Crystal; System; Method; Remark; Log10 of the rate constant of crossing the barrier in s⁻¹ (from the adsorbed state, 25 °C); Log10 of the rate constant of crossing the barrier in s⁻¹ (from the adsorbed state, 250 °C); Log10 of the rate constant of crossing the barrier in s⁻¹ (from the adsorbed state, 600 °C)
Si(100) 2×1 with both atoms of every dimer bearing one H; "etch step (*Si)2(*SiH)GeF + HF(g) + H2O(g) → (*Si)(*SiH)GeF2 + *SiH + H2O(g) (HF breaking the Ge-Si back bond, with H2O as the proton's relay; Ge in place of the reacting Si atom), 1.18 nm² cell"; transition-state theory on r²SCAN+rVV10; this method missed its lab check on barriers; -16.5; -4.4; 2.1